Compound	Symmetry	System	Method	Result
monoclinic zirconia	-	+2.4% uniaxial deformation along [100], cell otherwise fixed	PBEsol	avg. NN distance rNN 2.097 Å; d_min(Zr–first shell) 2.061 Å; distance from Zr to its farthest first-shell neighbor 2.280 Å
TaScN2	P63/mmc	shear strain of +0.75% between the [11-20] and [0001] directions	PBE	avg. NN distance rNN 2.205 Å; d_min(Sc–first shell) 2.202 Å; distance from Sc to its farthest first-shell neighbor 2.218 Å